Crystal & Space group & Method & Calculated energy band gap [eV] \\
\hline
Na₆O₈S₂ & P3m1, #156 & hybrid DFT (HSE06) & 4.44 \\
PdPtSnO6 & R3 & hybrid DFT (HSE06) & 2.97 \\
BaK₄Na₁₂ & P6̄m2, #187 & DFT (r2SCAN) & 0.00 \\
GeLi₂Sr & Pmmn, #59 & DFT (PBE) & 0.00 \\
CeFeO3 & Pnma & r2SCANh & 1.33 \\
N₃NaNi₂Sr₂ & I4/mmm, #139 & hybrid DFT (HSE06) & 0.42 \\
LiO₄ScZr & Pca2₁, #29 & hybrid DFT (HSE06) & 5.71 \\
Ba₂O₆TaTl & I4/m, #87 & r2SCANh & 3.67 \\